[BLYP] ordered Hf₀.₅Ti₂.₅VN₂ in Pm, Nᵢ (q = 0) defect, 36-atom cell: density of states within about 0.4 eV of the Fermi level = 0.587 states/eV per atom